First-principles data

formula  symmetry  method  result
NaCa2CsCl6 (sodium calcium cesium chloride)  R3, #146  r²SCAN  density 2.515 g/cm^3; mean distance to the closest neighbouring atom 2.803 Å; lattice parameter a 7.362 Å; lattice constant c 18.93 Å; average Ca-site bond length (6 nearest neighbors) 2.733 Å
Sb2Se  P4/nmm  r2SCAN+D3(BJ)  density 6.341 g/cm^3; mean distance to the closest neighbouring atom 2.882 Å; lattice parameter a 3.637 Å; lattice constant c 12.77 Å; mean radius of the first coordination shell around the antimony site 3.566 Å
Bi4 Ga4 In1 P1  R3m, #160  r²SCAN  density 6.788 g/cm^3; mean distance to the closest neighbouring atom 2.677 Å; lattice parameter a 4.422 Å; lattice constant c 54.64 Å; average Bi-site bond length (4 nearest neighbors) 2.753 Å
In3 N1 P2  Imm2, #44  r²SCAN  density 5.315 g/cm^3; mean distance to the closest neighbouring atom 2.307 Å; lattice parameter a 3.954 Å; b lattice parameter 11.95 Å; lattice constant c 5.557 Å; mean radius of the first coordination shell around the indium site 2.223 Å